First-principles data

Crystal; Space group; Case; Functional; Remark; Result
ordered TiRhAs0.5P0.5; P-4m2; -; HSE; -; calculated minimum direct band gap 1.637 eV
Sc4In2YN7; R3m; -; BEEF-vdW; -; CBM effective mass 0.51 m_e
ordered Rb0.5K0.5SbS2; C2; (001) in-plane biaxial strain of +1.6%, no out-of-plane cell relaxation; DD-RSH-CAM; -; calculated minimum direct band gap 3.163 eV
ordered ZnS0.25Se0.25Te0.5; Cm; -; HSE; -; frequency of the lowest Γ-point optical mode (negative values denote imaginary frequencies) 51.35 cm^-1
Rh3PtGa2; P2/m; under biaxial strain of +3% in the (001) plane; HSE; -; calculated bandgap 0.0 eV
WRu2Zn; P4/mmm; -; optB86b-vdW; -; formation enthalpy -0.1 eV/atom
Sr3BAsO3; P6_3/mmc; -; GGA-PBEsol; -; "shear modulus (VRH average) 39.58 GPa; Hill Young's modulus E_H 96.92 GPa; c11 138.8 GPa; c12 36.79 GPa; c13 28.56 GPa"
SrPdFeGe2; F222; -; vdW-DF2; -; "density of states within about 0.4 eV of the Fermi energy 0.776 states/eV per atom; spin polarization around the Fermi energy -25.82 %; maximum local spin moment 2.133 μB"
Co2AlSi2; P-3m1; (0001) in-plane biaxial strain of +3%, no out-of-plane cell relaxation; PET-OMat-S (machine-learned potential); -; frequency of the lowest Γ-point optical mode (negative values denote imaginary frequencies) 177.3 cm^-1
ordered Ag2AuTa0.5Nb0.5Se3.5S0.5; Pm; -; GGA-PBEsol; -; formation enthalpy -0.4 eV/atom
SrZrN2; R-3m; -; HSE03; -; ω_max(Γ) of the simulation cell 605.8 cm^-1
CdHgZn4Te6; P3m1; -; PET-OMat-S+D3(BJ) (machine-learned potential); without LO-TO splitting; maximum zone-center phonon frequency (no LO-TO splitting) 193 cm^-1